Q: What does HSE06 on r2SCAN geometries give for an O atom (bonded to 2 In, 1 Ga and 1 Zn at 1.89 to 2.18 Å) in a-InGaZnO4 cooled at a rate of 270 × 10¹² K/s (defect-free, quenched sample 2) (remark: such values missed their lab check; a learned potential made the glass)?
A: The C_Q(¹⁷O) is 2.52 MHz.